DFT results

| Crystal | Symmetry | Functional | Result |
|---|---|---|---|
| monoclinic BaZnSn2S6 | C2/c, #15 | HSE06 hybrid DFT | calculated band gap 2.29 eV |
| Tl3Sr2UTe6 | C2/m | r²SCAN+rVV10 | field gradient Vzz (Sr) 1.08 ×10²¹ V/m²; field gradient's asymmetry (Sr) 0.71; quadrupole coupling size (Sr) 7.97 MHz; highest NQR line (Sr) 1.27 MHz |
| tetragonal CrPt2Cu | P4/mmm, #123 | r2SCAN meta-GGA | states at Fermi level with spin-orbit coupling 0.48 per eV per atom; cohesive energy with spin-orbit coupling 4.72 eV/atom |
| Sr3Ga4O9 | P-1 | r2SCAN meta-GGA | elastic constant (C44) 36.1 GPa; elastic constant (C55) 32.2 GPa; elastic constant (C66) 26.3 GPa; elastic constant (C14) -5.3 GPa; elastic constant (C15) -0.8 GPa; elastic constant (C16) 11.2 GPa |
| hexagonal FeCo5Ge3 | P63/mcm, #193 | r2SCAN meta-GGA | field gradient Vzz (Fe) -6.55 ×10²¹ V/m²; field gradient's asymmetry (Fe) 0.00; field gradient Vzz (Ge) 6.94 ×10²¹ V/m²; field gradient's asymmetry (Ge) 0.18; quadrupole coupling size (Ge) 32.9 MHz; highest NQR line (Ge) 5.47 MHz |
| orthorhombic Mg6ZnGa5 | Cmmm, #65 | r2SCAN meta-GGA | plasma frequency 8.71 eV; rms Fermi velocity 12.8 ×10⁵ m/s; resistivity times mean free path 8.78 ×10⁻¹⁶ Ω m²; lowest plasma frequency 8.40 eV; highest plasma frequency 8.95 eV; resistivity times mean free path along best axis 8.51 ×10⁻¹⁶ Ω m² |
| Lu5Y11O24 | P1 | r²SCAN shifted to the HSE06 gap | refractive index at long wavelengths 1.90; electronic permittivity 3.60; refractive index at 589 nm 1.93; birefringence at long wavelengths 0.002; birefringence at 589 nm 0.002; Abbe number 46 |
| Ca6IrTe2 | P-62m | r²SCAN+rVV10 | wavelength (dip in reflectance) 650 nm; reflectance (dip in reflectance) 36 % |